Computed values

formula; symmetry; system; theory; remark; result
diffusion of the pair of substitutional S and a vacancy on Cu sites along the Σ5 (310)[001] symmetric tilt grain boundary in θ-CuAl2; -; -; RPBE; "not checked against measurements; the defect's lowest form includes an antisite, and might come apart; a lower path may exist"; [001] migration barrier 1.25 eV
hexagonal niobium(III) nitride; P-6m2; beryllium diffusion by exchange with a vacancy, substitutional on the N site, paired with V_N; optB86b-vdW on r2SCAN geometries; not checked against measurements; impurity–vacancy binding energy (positive if attractive) 0.42 eV
cubic dysprosium sesquioxide; Ia-3; palladium substituting for dysprosium, Wyckoff 8a site with 6 O neighbours, mean distance 2.28 Å, under the most favourable growth conditions, Δμ_Pd = -0.15 eV and Δμ_Dy = -7.83 eV relative to the elemental phases; r2SCAN with HSE06 band edges; "the guest's 4f shell is frozen; not checked against measurements"; "formation energy (charge +1, Fermi level at VBM) -0.76 eV; formation energy (charge 0, Fermi level at VBM) 1.63 eV; formation energy (charge -1, Fermi level at VBM) 4.30 eV; formation energy (charge -2, Fermi level at VBM) 8.26 eV; formation energy (charge -3, Fermi level at VBM) 12.32 eV; ΔHf (EF = E_VBM + Eg/2) 1.58 eV"
atomic Cl adsorbed on Ru/Si-terminated CsCl-type RuSi(110) precovered with 12.3 O per nm²; -; 0.97 nm² cell; rev-vdW-DF2; "this method missed its lab check on clean surfaces; the surface itself rearranges; the layer rearranges into a higher form than its reference, and a lower one may exist; an adsorbed state may be short-lived; the layer has a lower arrangement that the search missed; the search may have missed a lower arrangement of the layer; may include a further rebuilding of the surface"; ΔE_ads (negative for stable adsorption) -3.25 eV
SiMe3(NMe2) adsorbed on hydroxylated tetragonal SrTiO3(001), SrO-ended, with 3.3 OH that bridge two Sr and 3.3 lattice OH per nm²; -; adsorbed as the whole molecule, 0.83 per square nanometre; r2SCAN+rVV10; "the real surface's reconstruction is left out; the surface is metastable, as it has a lower form; a bond of the surface opens"; "shortest bond from adsorbate N to surface Sr 2.85 angstrom; largest change in silicon-nitrogen bond length on adsorption 0.039 angstrom; largest change in carbon-nitrogen bond length on adsorption 0.023 angstrom"
zinc blende cadmium(II) telluride; F-43m; cadmium vacancy, spin-polarized, total moment 0 μB at charge state 0 and 1 μB at charge state -1; DD-r2SCAN; "one charge is never the lowest (negative U); from an extrapolated curve; such values missed their lab check"; reorganisation energy λ for q = 0, starting at the q = -1 equilibrium geometry 1.01 eV
isolated Al adatom on O-covered Mo(110) (0.5 ML O in threefold hollows, 2×1 structure); -; any adsorbate–surface reaction included; DFT-PBEsol; "the same calculation in r2SCAN+rVV10 missed its lab check; it reacts with the surface, and a lower structure may well be missing"; adatom adsorption energy vs. free atom, sign chosen so that positive means bound 3.47 eV
4H-carborundum; -; pair made of a silicon-on-carbon antisite and magnesium substituting for silicon, 4H crystal, complex on hexagonal (h) silicon and cubic (k) carbon sites, Q = +1, electron spin 1/2, roughly Cs geometry; DFT-HSE06; this charge is never the stable one; "total spin-up minus spin-down population of the C atoms 0.41 electrons; total spin-up minus spin-down population of the Mg atoms 0.00 electrons; total spin-up minus spin-down population of the Si atoms 0.59 electrons"